1. gas-phase dissociative ionization e⁻ + P(OH)(OiPr)2 → P(OiPr)2 + OH⁺ + 2 e⁻: ωB97M-V//ωB97X-D3(BJ) (remark: not checked against measurements) thermochemical onset at 0 K 17.46 eV